## Bi4WMoO12 (P2_1, monoclinic)
r²SCAN results
mean atomic volume: 13.9 Å^3/atom